Computed values

- orthorhombic tantalum niobium tungsten silicide TaNbWSi$_{6}$ (Fmm2), (100)-oriented surface, d$_{slab}$ = 4.6 Å: HSE06 hybrid DFT density of states within about 0.2 eV of the Fermi level 0.489 states/eV per atom
- tetragonal WRh intermetallic (P4/mmm), (101)-oriented surface, d$_{slab}$ = 4.5 Å: r2SCAN meta-GGA density of states within about 0.2 eV of the Fermi level 1.026 states/eV per atom
- cubic VIr$_{3}$ intermetallic (Pm$\bar{3}$m): HSE12s density of states within about 0.2 eV of the Fermi level 0.323 states/eV per atom, mean Fermi velocity 7.083 10⁵ m/s
- Y4SiAs2Se (I-4m2): r2SCAN+D3(BJ) density of states within about 0.2 eV of the Fermi level 0.130 states/eV per atom
- Zr2Ta2Rh (I4/mmm), (110) surface, 7.0 Å film: vdW-DF-C09 density of states within about 0.2 eV of the Fermi level 1.165 states/eV per atom
- tetragonal neptunium osmium silicide NpOs$_{2}$Si$_{2}$ (I4/mmm), (100)-oriented surface, d$_{slab}$ = 4.1 Å: DFT-LDA density of states within about 0.2 eV of the Fermi level 1.904 states/eV per atom, spin polarisation near the Fermi level 70.75 %, largest spin moment on one atom 2.536 μB
- CoPt4Cu5 (P-1): r2SCAN+rVV10 density of states within about 0.2 eV of the Fermi level 0.569 states/eV per atom, spin polarisation near the Fermi level -28.73 %, largest spin moment on one atom 2.270 μB
- monoclinic Ba$_{8}$Pt$_{3}$Pd$_{2}$ intermetallic (C2/m), (110)-oriented surface, d$_{slab}$ = 7.6 Å: HSE06 hybrid DFT density of states within about 0.2 eV of the Fermi level 0.529 states/eV per atom
- orthorhombic TaNi$_{5}$ intermetallic (Cmmm), (100)-oriented surface, d$_{slab}$ = 9.0 Å: vdW-DF3-opt1 density of states within about 0.2 eV of the Fermi level 0.867 states/eV per atom
- rhombohedral FeCoNi$_{3}$ intermetallic (R3m), (11$\bar{2}$0)-oriented surface, d$_{slab}$ = 4.9 Å: DFT (PBEsol) density of states within about 0.2 eV of the Fermi level 1.276 states/eV per atom, spin polarisation near the Fermi level -71.80 %, largest spin moment on one atom 2.968 μB
- monoclinic Fe$_{4}$ZnGa intermetallic (C2/m), (110)-oriented surface, d$_{slab}$ = 14.0 Å: HSE06 hybrid DFT density of states within about 0.2 eV of the Fermi level 0.287 states/eV per atom
- tetragonal Zr$_{4}$AgZn intermetallic (P4/mmm), (110)-oriented surface, d$_{slab}$ = 4.6 Å: BEEF-vdW density of states within about 0.2 eV of the Fermi level 1.429 states/eV per atom